YFe$_6$Si$_6$(10$\bar{1}$1) surface [P6/mmm], slab thickness = 7.4 Å by r2SCAN+rVV10 => magnetic moment per atom 1.03 μ_B/atom
zircon-type YbVO$_4$ by r²SCAN (remark: 4f moments left out) => magnetic moment per atom 0.00 μ_B/atom
Mn4BrClI10 [Imm2] by r2SCAN+rVV10 => magnetic moment per atom 1.00 μ_B/atom
CrFe$_3$Sb$_4$ [P$\bar{3}$m1] by PBEsol+SOC => magnetic moment per atom 0.64 μ_B/atom
Mn$_2$Sn$_3$O$_8$(110) surface [C2/m], slab thickness = 10.5 Å by WC => magnetic moment per atom 0.77 μ_B/atom
rhombohedral CrCl3 [R-3], sheet, 1 layer by vdW-DF-cx => magnetic moment per atom 0.75 μ_B/atom
Mn4RhCo3 [I4/mmm], (100) surface, 10.1 Å film by r²SCAN => magnetic moment per atom 2.40 μ_B/atom
Co$_4$Cu, (110)-oriented film, slab thickness ca. 12 Å, Miller indices {210} referred to the underlying cubic lattice by PBEsol => magnetic moment per atom 1.36 μ_B/atom
K$_2$MnCl$_4$Br$_2$(101) surface [I4/mmm], slab thickness = 11.3 Å by vdW-DF-C09 => magnetic moment per atom 0.33 μ_B/atom
FeBi$_2$SnO$_6$(010) surface [P2$_1$/c], slab thickness = 9.0 Å by PBEsol => magnetic moment per atom 0.40 μ_B/atom
VSn$_2$S$_2$Se$_4$ [Cm] by HSEsol => magnetic moment per atom 0.11 μ_B/atom
TiCrMnAl(110) surface [F$\bar{4}$3m], slab thickness = 8.4 Å by r²SCAN (remark: doubtful) => magnetic moment per atom 1.21 μ_B/atom
TiVPtSe6 [Cm], sheet, 2 layers by rVV10 => magnetic moment per atom 0.11 μ_B/atom
CrRh2Te4 [C2/m] by PBEsol => magnetic moment per atom 0.45 μ_B/atom
V2CdCl6 [C2/m] by r2SCAN+rVV10 (remark: not the ground state) => magnetic moment per atom 0.67 μ_B/atom
Sr$_3$Co$_2$O$_4$Cl$_2$, (101)-oriented film, thickness ~8 Å, Fe replacing the outermost Co atoms by r²SCAN => magnetic moment per atom 0.55 μ_B/atom